HSE06-D3(BJ)//r²SCAN+rVV10 gives the etch step Cl2(g) → Cl (on a further Si) + Cl (on the site's neighbour Si), with the surface's Si-Si parted, and Si-H formed (the first reaction of Cl2 near the Si-Si back bond of (*GeH)(*Si)2SiH) on Si0.5Ge0.5(100)-2×1 with one H saturating the dangling bond of each dimer atom (near the site: one Si that starts bonded to Si at 2.35, Ge at 2.38, Ge at 2.40 and Ge at 2.41 Å, 1.22 nm² cell) (remark: its electronic state is in doubt; its k-points omit Γ, so the gap may be too wide; one random arrangement of the alloy) a calculated gap of the thin slab with its surface states (at the transition state) of 0.54 eV.